DFT results

PBEsol predicts that the (11-20) surface of Ga2AlNP2 in P3m1 (7.3 Å film) has an EA of 4.19 eV.